{"formula": "Ge2SeTe", "sg": "P21/m", "case": "nanosheet, 1-layer slab", "xc": "DFT (LDA)", "theoretical lowest direct bandgap [eV]": 0.536}
{"formula": "In3GaSe4", "sg": "Pm", "case": "nanosheet, 1-layer slab", "xc": "r2SCAN+D4", "remark": "doubtful", "VBM depth below vacuum [eV]": 6.31}